{"compound": "orthorhombic HfSi(1 1 0) surface", "space_group": "#62", "system": "outer planes as cut: Hf/Hf/Si/Si at depths of 0.0/0.5/0.9/1.2 Å, axes: 6.9 × 3.8 × 5.2 Å", "method": "r2SCAN+rVV10//rev-vdW-DF2", "remark": "not checked against measurements", "E_vac − EF [eV]": 3.32}
{"compound": "a-In–Ga–Zn–O with cation ratio In:Ga:Zn = 1:2:1", "system": "In atom (neighbours O at 2.11, 2.15, 2.19, 2.23, 2.25 and 2.49 Å; nearest metal Ga at 3.20 Å; 4.5 Å from the defect) at an O vacancy holding one H (charge 0; as H on metal; the missing O was bonded to 1 In, 1 Ga and 1 Zn; nearest metals Ga at 1.8 Å, In at 2.1 Å, Zn at 2.5 Å, Ga at 2.9 Å and Zn at 3.1 Å)", "method": "r²SCAN", "remark": "a learned potential made the glass; it may ionize in a larger cell; this form is never the stable one in HSE06", "s-projected atomic spin population (PAW sphere) [electrons]": 0.008, "p component of the local spin magnetization in the PAW sphere [electrons]": 0.003, "on-site d spin population (PAW sphere) [electrons]": 0.001}
{"compound": "F-adatom-covered C49-TiSi2(021) (Si-terminated, axes a < c < b)", "system": "1.36 nm² cell", "method": "rev-vdW-DF2", "remark": "not checked against measurements; the surface itself rearranges", "E_form per adsorbate (mean, 9.6 nm⁻², F2(g) reference) [eV]": -4.02, "E_form per adsorbate (mean, 11.1 nm⁻², F2(g) reference) [eV]": -4.03}
{"compound": "an extra Be atom in amorphous Ta2N", "system": "relaxed from the largest voids, mean over sites", "method": "r²SCAN", "remark": "not checked against measurements; a learned potential made the glass; the glass settled further at some sites", "incorporation energy with respect to bulk Be [eV]": -0.22}
{"compound": "non-crystalline In-Ga oxide of metal composition In:Ga = 1:1", "system": "In atom (neighbours O at 2.04, 2.07, 2.10, 2.16 and 2.27 Å; nearest metal In at 3.09 Å; 3.1 Å from the defect) at interstitial H (charge +1; as a hydroxyl; nearest metals Ga at 2.4 Å, In at 2.7 Å, Ga at 2.8 Å, In at 2.9 Å and In at 3.1 Å)", "method": "HSE06 ΔSCF on r2SCAN geometries", "remark": "not checked against measurements; a learned potential made the glass; includes a lasting rearrangement of the glass; without the cell's charged background, about 0.2 eV higher per unit of positive charge", "In 3d core-level binding energy shift relative to the In average in the defect-free film [eV]": 0.57}
{"compound": "organosilicate glass (SiCOH) with CH2 as a quarter of its bridges (modelled as Si32C16O48H32)", "system": "reaction Si-C + H2 → Si-H + H-C of one molecule with one Si-C bond, at one 1.88 Å bond picked for a low transition state, with the attacked Si bonded to 1 O and 3 C, and the leaving C to 2 H and 2 Si at angles of 107°, 108° and 117° to the bond", "method": "rev-vdW-DF2 on r2SCAN+rVV10 geometries", "remark": "not checked against measurements; the glass is a bond-switching model", "energy of the molecular precursor state relative to the gas-phase molecule plus the empty glass [eV]": 0.03}
{"compound": "adatom of O on free-standing monolayer WSe2 (2H) under 2% biaxial compression", "method": "r2SCAN+rVV10", "q at EF = E_VBM + Eg/2 [e]": 0.00}
{"compound": "amorphous InGaZnO4 of low density (4.75 g/cm³)", "system": "O atom (bonded to 2 In, 1 Ga and 1 Zn; 2.65 Å from the defect) at an O vacancy holding one H (charge -1; as H on metal; the missing O was bonded to 1 In, 1 Ga and 2 Zn; nearest metals Zn at 1.7 Å, Ga at 2.0 Å, Zn at 2.3 Å, In at 2.5 Å and Zn at 3.2 Å)", "method": "r²SCAN", "remark": "such values missed their lab check; a learned potential made the glass; it may ionize in a larger cell; metals trap two of the electrons, and in HSE06 such forms are almost never as stable as charge +1", "¹⁷O quadrupole coupling constant (C_Q) [MHz]": 2.52, "asymmetry parameter η of the electric field gradient tensor": 0.23}
{"compound": "elementary step CH3CH(CH)NCHCNC(CH2)CH2* + * → CH3CH(C)NCHCNC(CH2)CH2* + H* on Ni(111)", "method": "rev-vdW-DF2", "length of the breaking C-H bond in the transition state [angstrom]": 1.49, "imaginary frequency of the transition state (magnitude, rigid slab) [cm^-1]": 850, "net adsorbate charge at the transition state from Bader analysis [e]": -1.22, "ΔZPE‡ (forward) [eV]": -0.15}
{"compound": "zinc-blende GaAs", "space_group": "F-43m", "system": "interstitial Cu, charge +1, no free-carrier scattering, 1e20 defects/cm³, 300 K, relaxation-time approximation", "method": "PBEsol (partly with r2SCAN force constants) + T-matrix and Boltzmann transport", "remark": "the same calculation in r2SCAN missed its lab check on dopants that give free carriers; the defect's scattering is probably a little low; rough, as an atom is too loosely held to be harmonic; rough, as it relaxed to another structure than r2SCAN's; that move may be an artifact of one k-point", "frequency below which phonons contribute 50% of κL [THz]": 1.7, "phonon mean free path Λ corresponding to a normalized cumulative thermal conductivity of 50% [nm]": 82}
{"compound": "surface reaction Al(N(CH3)2)(Cp)(ads) → Al(Cp)(ads) + N(CH3)2(ads) on CoAl(110) with Al/Co termination", "method": "RPBE//rev-vdW-DF2", "Ea from the adsorbed reactant [eV]": 0.94}
{"compound": "AlN", "system": "Sc(Al), neutral, 1e20 defects/cm³, averaged over directions", "method": "PBEsol (partly with r2SCAN force constants) + T-matrix and Boltzmann transport", "remark": "the same calculation in r2SCAN missed its lab check", "relative lowering of the 300 K lattice thermal conductivity [%]": 41, "300 K thermal resistivity rise due to defects [m K/kW]": 2.2}
{"compound": "BH3 adsorbed on Ir(111)", "method": "detailed balance with unit sticking on r2SCAN+rVV10//rev-vdW-DF2", "remark": "the same calculation in rev-vdW-DF2 missed its lab check on binding energies", "log10(kd/s⁻¹) for desorption at 200 °C": -17.8, "log10(kd/s⁻¹) for desorption at 300 °C": -11.8, "log10(kd/s⁻¹) for desorption at 400 °C": -7.6}
{"compound": "W substituting for Cu at the (101)[010] symmetric tilt grain boundary in θ-CuAl2", "system": "substituting for Cu 1.3 Å from the boundary plane, one solute atom per 0.92 nm²", "method": "r²SCAN", "remark": "not checked against measurements; a lower structure of the clean boundary exists; the solute relaxes over 1 Å off that site", "solute binding energy relative to a substitutional site in bulk CuAl2, negative if bound [eV]": -0.09}
{"compound": "gas-phase reaction BCl2(OtBu) → BCl2 + OtBu", "method": "a collision-limit estimate on r2SCAN-D4//PBE0-D3(BJ)", "remark": "not checked against measurements", "upper limit of log10 k∞ (k∞ in s⁻¹) at 200 °C": -38.6, "upper limit of log10 k∞ (k∞ in s⁻¹) at 300 °C": -28.4, "upper limit of log10 k∞ (k∞ in s⁻¹) at 400 °C": -21.2}
{"compound": "β-Ga2O3", "space_group": "C2/m", "system": "interstitial Ga, net spin 0 μB at charge +3 and 1 μB at charge +2", "method": "HSE", "remark": "one charge is never the lowest (negative U); the host also self-traps holes; such barriers missed their lab check, and real ones can be far lower", "classical hole capture barrier at charge +2 from the configuration coordinate diagram [eV]": 0.84}